{"compound": "aluminum nitride (AlN)", "system": "technetium on the aluminum site, charge +2, spin 1, about C3v symmetry, nucleus: Al with 4 N at 1.86 to 1.96 Å, 3.18 Å from the atom with the most spin, mean of 6 alike", "method": "DFT-HSE06", "quadrupole coupling eQVzz/h of ²⁷Al [MHz]": 8.10, "field-gradient asymmetry η": 0.41, "net spin on the atom (in its Voronoi cell) [electrons]": 0.009, "net s spin on the atom (in its PAW sphere) [electrons]": 0.002, "net p spin on the atom (in its PAW sphere) [electrons]": 0.005, "net d spin on the atom (in its PAW sphere) [electrons]": 0.001}
{"compound": "hydroxylated α-Al2O3(0001) surface (15.3 bridging OH nm⁻²)", "system": "reaction O-AlMe(OiPr)* + O3 → O-Al(OiPr)(CH2-OOOH)* (oxidant's insertion; following O-H* + AlMe2(OiPr) → O-AlMe(OiPr)* + CH4; the grafted Al is bonded to one O and one OH of the surface), 1.37 nm² cell", "method": "HSE06-D3(BJ)//r²SCAN+rVV10", "remark": "not checked against measurements; other bonds change too", "reaction energy (from the separated reactants to the product) [eV]": -4.95}
{"compound": "fluorosilicate glass (SiOF) with 7% F (modelled as Si36F8O68)", "system": "one Kr atom, at one cell's bottleneck, in a ring of 10 Si and 10 O atoms, centred 1.65 Å from the nearest atom of the undisturbed glass, closest contact Kr to F 2.71 Å", "method": "transition-state theory on r²SCAN+rVV10", "remark": "not checked against measurements; the glass is a bond-switching model; may hold only below about 10^5 Pa; uncertain by an order of magnitude or more; a real film may be far more permeable", "log10 of the permeability in mol/(m s Pa) (that cell's, dilute gas, 25 °C)": -37.3}
{"compound": "rutile germanium dioxide", "system": "gallium on the germanium site next to silicon on the germanium site, charge -1, atom: Ga with 6 O at 1.95 Å, part of the defect", "method": "PBEsol ΔSCF on r²SCAN geometries", "remark": "such values missed their lab check, which had only other elements", "core-level Ga 2p binding-energy shift (relative to Ga on Ge's site at charge -1) [eV]": 0.07}
{"compound": "amorphous TiSi2O6", "system": "one Kr atom", "method": "transition-state theory on rev-vdW-DF2 on r²SCAN+rVV10 geometries", "remark": "not checked against measurements; a learned potential made the glass; uncertain by an order of magnitude or more; a real film may be far more permeable", "log10 of the permeability in mol/(m s Pa) (dilute gas, 25 °C, median over 5 cells)": -48.8, "log10 of the permeability in mol/(m s Pa) (dilute gas, 200 °C, median over 5 cells)": -36.1, "log10 of the permeability in mol/(m s Pa) (dilute gas, 400 °C, median over 5 cells)": -29.7, "log10 of the permeability in mol/(m s Pa) (dilute gas, 900 °C, median over 5 cells)": -23.2}
{"compound": "polar orthorhombic (Pca21) HfO2 with Lu on 6.25% of the cation sites and compensating vacancies on 1.56% of the O sites", "system": "(111) film at -2% biaxial strain, one quasi-random Hf30Lu2O63 cell, uniform polarization reversal with the polar and spacer layers swapping roles", "method": "DFT (LDA)", "remark": "the same calculation in r2SCAN+rVV10 missed its lab check; real films switch at far lower fields", "intrinsic coercive field from the path's steepest slope (forward) [MV/cm]": 12.1, "intrinsic coercive field from the path's steepest slope (backward) [MV/cm]": 10.6}
{"compound": "dissociation of adsorbed SiCl2N(CH3)2 into SiClN(CH3)2* and Cl* on Si-terminated Mo5Si3(110)", "method": "r²SCAN+rVV10//rev-vdW-DF2", "remark": "not checked against measurements", "reaction energy (each species adsorbed separately) [eV]": -0.50}
{"compound": "short-circuited metal-insulator-metal stack (metal: Pt(111), insulator: wurtzite Al0.67Sc0.33N(0001))", "system": "8 cation planes thick, ordered alloy with zigzag chains of the rarer cation, fcc Pt strained to fit the film, abrupt single-domain model, polarized from bottom to top, with one N moved from the film's outermost layer into the electrode at the bottom interface, one per 55 Å², neutral cell, planes counted from the interface that the polarization points away from", "method": "r²SCAN+rVV10", "remark": "not checked against measurements; an electrode reconstructed", "out-of-plane polar cation-anion offset in cation plane 1 [Å]": 0.36, "out-of-plane polar cation-anion offset in cation plane 2 [Å]": 0.51, "out-of-plane polar cation-anion offset in cation plane 3 [Å]": 0.52, "out-of-plane polar cation-anion offset in cation plane 4 [Å]": 0.51, "out-of-plane polar cation-anion offset in cation plane 5 [Å]": 0.51, "out-of-plane polar cation-anion offset in cation plane 6 [Å]": 0.51}
{"compound": "ordered Hf0.5Zr0.5O2", "space_group": "Pc", "system": "antimony on the hafnium site, net spin 1 μB at charge 0 and 0 μB at charge -1", "method": "DFT-r2SCAN", "remark": "one charge is never the lowest (negative U); such values missed their lab check", "emission width at 0 K (electron capture at charge 0) [eV]": 0.55}
{"compound": "amorphous In-Ga-Zn oxide (In:Ga:Zn = 1:1:2)", "system": "Ga atom (with a share of the trapped electrons; neighbours O at 1.86, 1.94 and 2.00 Å; nearest metal Zn at 2.47 Å; 1.85 Å from the defect) at an O vacancy (charge 0; the missing O was bonded to 2 Ga and 1 Zn; nearest metals Zn at 1.5 Å, Ga at 1.8 Å, Ga at 2.1 Å, Zn at 3.1 Å and Zn at 3.3 Å)", "method": "DFT-r2SCAN", "remark": "not checked against measurements; a learned potential made the glass; includes a lasting rearrangement of the glass; with the core hole its sign may differ", "initial-state Ga 1s binding-energy shift (relative to its element's mean in the defect-free film) [eV]": 0.11, "initial-state Ga 1s binding-energy shift (relative to the same atom without the defect) [eV]": -0.26}
{"compound": "aqueous redox couple [TeO2F2(OH)2]²⁻/[TeO2F2]²⁻, written as [TeO2F2(OH)2]²⁻ + 2 H⁺ + 2 e⁻ ⇌ [TeO2F2]²⁻ + 2 H2O", "method": "ωB97M-V/SMD//B3LYP-D4 with 12 explicit outer waters", "remark": "the method's mean absolute error on like measurements is 0.19 V", "standard reduction potential vs SHE [V]": 1.07}
{"compound": "gallium arsenide (GaAs)", "system": "carbon on the arsenic site next to sulfur on the arsenic site, charge 0, Cs symmetry, local vibrational mode: the highest of 3, mainly a stretch of Ga-C", "method": "RPBE at r²SCAN's lattice", "harmonic wavenumber (64-site cell, one k-point) [cm-1]": 572}
{"compound": "interstitial H in amorphous In-Ga-Zn oxide (In:Ga:Zn = 2:2:1)", "system": "mean over samples", "method": "r²SCAN + transition-state theory", "remark": "a learned potential made the glass; the activation energy is too high, to judge by measurements", "log10 of the defect's diffusivity in cm²/s (at 100 °C, Fermi level at the conduction band minimum, with trapping at charge -1)": -17.0, "log10 of the defect's diffusivity in cm²/s (at 200 °C, Fermi level at the conduction band minimum, with trapping at charge -1)": -13.8, "log10 of the defect's diffusivity in cm²/s (at 300 °C, Fermi level at the conduction band minimum, with trapping at charge -1)": -11.7, "log10 of the defect's diffusivity in cm²/s (at 400 °C, Fermi level at the conduction band minimum, with trapping at charge -1)": -10.2}
{"compound": "gas-phase protolysis NiCp2 + CH3SH → Ni(CH3S)Cp + CpH", "method": "PBE0-D3(BJ)//ωB97X-D3(BJ)", "remark": "the same calculation in ωB97M-V missed its lab check on transition metals' reaction enthalpies", "reaction enthalpy at 298 K [kJ/mol]": 59.8}
{"compound": "AlSb (F-43m) with O on 6.25% of the Sb sites (1.1×10²¹ cm⁻³)", "system": "periodic array of neutral dopants, at the undoped r2SCAN+rVV10 lattice, site symmetry 3m, no spin-orbit coupling", "method": "DFT-r2SCAN", "remark": "not checked against measurements", "magnetic moment per dopant [μB]": 0.99, "magnetic moment on O [μB]": 0.04, "magnetic moment on O's neighbors [μB]": 0.16}
{"compound": "aqueous-phase reaction between HOCl and SiH(OH)3 forming HCl and Si(OH)4", "system": "undissociated molecules at 1 mol/L in pure water, no explicit solvent", "method": "PBE0-D3(BJ)/SMD//B3LYP-D4", "remark": "checked against only a few measurements", "Gibbs energy of reaction at 25 °C [kJ/mol]": -356.6}